Formula	Space group	Method	Calculated electronic band gap [eV]
SbSe₂	C2/m	HSE06+D3	1.25